Calculated properties

CuIrSnSe₄ (Imma) was studied in r²SCAN, where its hole eff. mass (directional harmonic avg.) equals 0.619 m_0. Within PBEsol, B2Al4As5P (P3m1) (remark: doubtful: the gap is so narrow that the bands may be inverted) is found to have a hole eff. mass (directional harmonic avg.) of 0.234 m_0.